Formula	Space group	Theory	Remark	ΔEf [eV per atom]
HgAt	F-43m	r2SCAN	-	-0.13
TiRuCu4	F-43m	r2SCAN+rVV10	-	-0.04
Zn5S4Te	P3m1, no. 156	TM	doubtful: it includes the strain energy of another functional's geometry	-0.64
Ga2CaSiN4	I-42m, no. 121	PBEsol	-	-0.87